{"compound": "outward diffusion of O at the Si-terminated tetragonal WSi2(112) surface", "system": "1.2 O atoms/nm², from its most stable site 2.15 to 4.3 Å deep to that up to 2.15 Å deep", "method": "rev-vdW-DF2", "remark": "not checked against measurements; not the effective barrier, as the route passes a lower minimum that would trap the atom", "energy of the saddle point relative to the starting site, without zero-point energy [eV]": 0.32}
{"compound": "aluminum and tungsten co-doped tetragonal-phase Hf0.5Zr0.5O2 (P42/nmc), at 6.25% and 3.12% of cation sites, respectively", "system": "zero stress, one Zr15Hf14Al2WO64 special quasirandom structure (SQS)", "method": "LDA", "remark": "the same calculation in r2SCAN+rVV10 missed its lab check; the tetragonal cell is distorted, and is tetragonal only on average", "relative energy with respect to the ferroelectric Pca2_1 phase [meV per formula unit]": 6.8}
{"compound": "the gas-phase reaction RuCp2 + Si(OCH3)(OSiH3)3 → Ru(CH3O)Cp + Si(OSiH3)3(cyclo[CHCHCHCHCH])", "system": "second reactant: a molecular model of a methoxy group; surface modeled: silica", "method": "r2SCAN-D4//ωB97X-D3(BJ)", "remark": "not checked against measurements; another of the model's groups binds in the highest saddle, which may lie too low; a lower saddle may exist", "singlet TS enthalpy at 298 K with respect to the isolated reactants (step 1 of 2) [kJ mol⁻¹]": 210.4}
{"compound": "outward oxygen transport at the (10-11)-oriented ruthenium surface", "system": "least tightly bound of 7 adsorbed O per cell (10.6 per nm²), returning to its most stable surface site from its most stable site up to 2.15 Å below, with the others kept on the surface", "method": "rev-vdW-DF2", "remark": "not checked against measurements; a host atom moved far off its site", "overall activation barrier Ea (not ZPE-corrected) [eV]": 0.36, "shift in activation energy due to zero-point vibrations [eV]": -0.03, "frequency prefactor evaluated at 300 °C [s⁻¹]": 8e+12}
{"compound": "calcium- and tin-codoped wurtzite GaN, with 4.17% and 4.17% of cation sites occupied, respectively", "system": "zero stress, one Ga44Ca2Sn2N48 special quasirandom structure (SQS)", "method": "r2SCAN", "remark": "not checked against measurements", "longitudinal sound velocity v33^D [km/s]": 7.79}
{"compound": "α-cristobalite SiO2(101) with 4.9 single silanols per nm²", "system": "band of the Hf-Cl stretch of Cl bonded to Hf (mixed with the motion of the slab's own bonds; 3 modes per cell) at the reacting site after the step Al-O-H* + HfCl4 → Al-O-HfCl3* + HCl (earlier: AlMe3 monomer binds at O-H and loses Me as CH4, then H2O replaces the grafted group's Me with OH, releasing CH4 (twice)), 1.6 nm² cell", "method": "PBEsol", "remark": "such values missed their lab check in r2SCAN+rVV10; the product may have lower forms; less sure, as it couples to atoms that were held", "harmonic band position averaged over modes with intensities as weights [cm^-1]": 363}
{"compound": "amorphous indium-zinc oxide (5:1 In:Zn)", "system": "O atom (bonded to 3 In; 2.98 Å from the defect) at an O vacancy with one H 3.7 Å away (charge -1; as H on metal; the missing O was bonded to 3 In; the metals nearest to the vacant site are In at 1.9 Å, In at 2.0 Å, In at 2.4 Å, In at 2.7 Å and Zn at 4.0 Å)", "method": "HSE06 on r2SCAN geometries", "remark": "such values missed their lab check; a learned potential made the glass; the structure isn't a minimum in HSE06; it may ionize in a larger cell; metals trap two of the electrons, and in HSE06 such forms are almost never as stable as charge +1; the sign means little, as η is near 1", "¹⁷O quadrupolar coupling constant C_Q [MHz]": 4.52}
{"compound": "beta-Ga2O3", "space_group": "C2/m", "system": "S on O's site next to S on O's site, in its lowest form at each charge", "method": "HSE06", "remark": "not checked against measurements", "relaxation volume for q = +2, EF at the VBM [Å^3]": 19.5, "relaxation volume in charge state +2 with the Fermi level at the conduction band minimum [Å^3]": 34.3, "dE_f/dε_∥ ((001) biaxial strain, tension positive, charge state +2, EF = E_VBM) [meV/%]": -186, "linear coefficient of E_f(ε) for uniaxial stress in the [100] direction, ε > 0 in tension, charge state +2, εF at the VBM [meV/%]": 5}
{"compound": "H-saturated Si(001)-(2×1) surface", "system": "reaction CH3(g) + H* → CH4(g) (abstraction by a radical) at a surface Si atom, 2.36 nm² supercell", "method": "rev-vdW-DF2//r2SCAN+rVV10", "remark": "r2SCAN+rVV10 missed its lab check on barriers", "E_act (adsorbed reactants → TS) [eV]": 0.02, "relative energy of the TS (separated reactants = 0) [eV]": -0.12, "reverse activation energy relative to the adsorbed products [eV]": 1.32, "overall barrier for reaction and desorption, taken as the largest uphill energy difference from any earlier to any later state [eV]": 0.14}
{"compound": "copper (Cu)", "space_group": "Fm-3m", "system": "cleavage fracture on a (100) plane decorated with Te_Cu substitutional defects, Te coverage 3.92 atoms nm⁻² or 1 per 4 primitive 1×1 cells, no net cell charge, cleavage through a 1.79 Å interlayer gap", "method": "r2SCAN", "unrelaxed E_sep (opening δ = 2.2 Å) [J m⁻²]": 2.119, "unrelaxed cleavage energy at full separation [J m⁻²]": 2.373}
{"compound": "wurtzite aluminium nitride", "system": "Mn at the Al position (Mn_Al), charge +1, spin 3/2, about Cs symmetry, nucleus: Mn with 4 N at 1.87 to 1.90 Å, part of the defect and with the most spin", "method": "DD-PBE0 on HSE06 geometries", "remark": "transition-metal guests' couplings missed their lab check; the orbital term is left out, and may be large", "isotropic part of the manganese-55 hyperfine interaction [MHz]": -90.8, "dipolar part T of the ⁵⁵Mn hyperfine interaction (A∥ = a_iso + 2T) [MHz]": -25.8}
{"compound": "Ge(100)-(2×1) bearing one H and one SH per dimer, with the SH groups lined up along one side of the row", "system": "etch step (*Ge)2(*GeH)Ge(SH) + HF(g) + H2O(g) → (*Ge)2(*GeH)GeF + H2O(g) + H2S(g) (HF replacing SH, with H2O as the proton's relay), site Ge, bonds at the start: S 2.26 Å, Ge 2.45 Å, Ge 2.46 Å, Ge 2.50 Å, 1.28 nm² cell", "method": "rev-vdW-DF2//r2SCAN+rVV10", "remark": "not checked against measurements", "combined adsorption energy of the two reactant molecules before reaction (negative = exothermic) [eV]": -1.03, "overall reaction energy, separated reactants to separated products [eV]": 0.22, "most favorable ΔEr among the sites examined, with reactants and products both at infinite separation [eV]": 0.15, "energy change from the separated reactants to the products as adsorbed, desorption not included [eV]": -0.08, "combined desorption energy of the two gas-phase products [eV]": 0.30}
{"compound": "lanthanum-doped Hf0.25Zr0.75O2 in the polar Pca2_1 phase, La on 6.25% of cation sites with compensating V_O on 1.56% of O sites", "system": "zero pressure, single Zr23Hf7La2O63 SQS realization, uniform (no nucleation or domain walls) switching through the tetragonal phase", "method": "HSE06 on r2SCAN+rVV10 geometries", "remark": "not checked against measurements", "ΔEsw (switching barrier) [meV per formula unit]": 49.2}
{"compound": "gas-phase dissociation S(NMe2)2 → S(NMe2) + NMe2", "method": "PBE0-D3(BJ)//ωB97X-D3(BJ)", "remark": "not checked against measurements", "bond dissociation energy at 0 K [eV]": 1.96}
{"compound": "gaseous Ir(C9H15O2)3 (C9H15O2 has SMILES CCCCC(C(C)=O)=C(C)[O-])", "system": "from the crystalline phase in P-1 with Z_prim = 2, hypothetical structure borrowing the Co analogue's packing", "method": "rev-vdW-DF2", "total dipole moment μ_tot [D]": 0.07, "⟨Ir–O⟩ [angstrom]": 2.007}
{"compound": "P replacing Si at the coincidence interface between Si-terminated NiSi2(111) and Si-terminated 3C-SiC(111)", "system": "solute at an Si site, 2.4 Å from the interface plane, 1.13 nm² of interface per solute atom, matching 9:13 surface unit cells, rotated 13.9°, SiC at 2.9% and 2.9% strain", "method": "r2SCAN", "remark": "not checked against measurements; an idealized interface, with no sites tried inside the SiC", "E_seg vs. substitutional solute in bulk NiSi2 (E_seg < 0: segregation favored) [eV]": 0.03}
{"compound": "the gas-phase ion-pair formation e⁻ + Fe(CO)3(py) → Fe(CO)2(py)⁻ + CO⁺ + e⁻", "system": "py: pyridine", "method": "B2GP-PLYP-D3(BJ)//ωB97X-D3(BJ)", "remark": "not checked against measurements; spin-contaminated; a ground state's spin is unsure", "thermodynamic energy threshold E_thr at 0 K [eV]": 15.07}
{"compound": "α-aluminium oxide", "space_group": "R-3c", "system": "Hf–Ca complex (Hf_Al–Ca_Al), charge -1, spin 1/2, about C3 symmetry, nucleus: Ca with 6 O at 2.09 to 2.29 Å, part of the defect, 2.83 Å from the atom with the most spin", "method": "PBEsol on HSE06 geometries", "⁴³Ca quadrupolar coupling constant CQ [MHz]": -3.87, "site spin magnetisation (Voronoi-cell integration) [electrons]": 0.078}
{"compound": "zinc(II) oxide (ZnO)", "space_group": "P6_3mc", "system": "wurtzite, equibiaxial tensile strain in the (11-20) plane, out-of-plane stress relaxed", "method": "r2SCAN", "εzz at εxx = εyy = 12% [%]": -8.3, "εzz at εxx = εyy = 13% [%]": -8.6, "εzz at εxx = εyy = 13.5% [%]": -8.6, "εzz at εxx = εyy = 14% [%]": -8.6, "εzz at εxx = εyy = 14.2% [%]": -8.4, "εzz at εxx = εyy = 14.5% [%]": -8.4}
{"compound": "Ti(CH2)Cl3–TiSi2(131) adsorption system (Strukturbericht C54 substrate, Si/Ti termination, Miller indices in the a < b < c setting)", "method": "rev-vdW-DF2", "remark": "some starts fell apart, so it may be short-lived", "q_Bader(ads) [e]": -1.69, "ΔΦ upon adsorption (1 adsorbate per 1.11 nm²) [eV]": 0.26, "highest unscaled harmonic adsorbate frequency ω_max [cm^-1]": 2989}
{"compound": "W", "space_group": "Pm-3n", "system": "Os migration by the vacancy mechanism, on W's site, paired with a vacancy of W", "method": "r2SCAN", "osmium Bader net charge in the minimum-energy state [e]": -1.35, "Os magnetic moment in the lowest-energy configuration [μ_B]": 0, "ground-state relaxation volume [Å^3]": -8.8, "shortest Os–W interatomic distance in the most stable configuration [angstrom]": 2.73}
{"compound": "pristine (111) facet of Al", "system": "ordered monolayer of the carboxylic acid C12H22O2 (R-COOH → RCOO* + ½ H2, R = undec-10-enyl), 4.84 × 10¹⁴ molecules/cm², 1 per cell", "method": "rev-vdW-DF2", "remark": "this kind of calculation missed its lab check; such changes were mostly too negative; a thicker slab binds a little more weakly", "Φ_coated − Φ_uncoated [eV]": -1.38}
{"compound": "4H-carborundum", "space_group": "P6_3mc", "system": "Sc–P complex (Sc_Si–P_Si), global-minimum configuration found for each charge state", "method": "HSE06", "remark": "not checked against measurements", "ΔEf (q = +1, EF = E_VBM) at a hydrostatic volume change ΔV/V0 = -1.5% [meV]": 139, "ΔEf (q = +1, EF = E_VBM) at a hydrostatic volume change ΔV/V0 = +1.5% [meV]": -137, "formation enthalpy change of the defect in charge state +1 with -2% equibiaxial strain in the (001) plane, Fermi energy at the valence-band edge [meV]": 508, "formation enthalpy change of the defect in charge state +1 with +2% equibiaxial strain in the (001) plane, Fermi energy at the valence-band edge [meV]": -368, "strain-induced shift in formation energy for the lowest-energy defect orientation, uniaxial stress along [100], -1% strain, q = +1, EF = E_VBM [meV]": 131, "strain-induced shift in formation energy for the lowest-energy defect orientation, uniaxial stress along [100], +1% strain, q = +1, EF = E_VBM [meV]": -81}
{"compound": "As on Si's site with added H near the interface of SiO2 on Si0.75Ge0.25(001) strained to Si", "system": "3.5 Å into the Si0.75Ge0.25 from interface 1", "method": "r2SCAN", "remark": "one site in one model; shallow levels aren't counted; the passivant doesn't stay bonded at the defect; its depth differs with its charge", "thermodynamically stable charge state for all Fermi levels in the Si0.75Ge0.25 gap [e]": 0.00}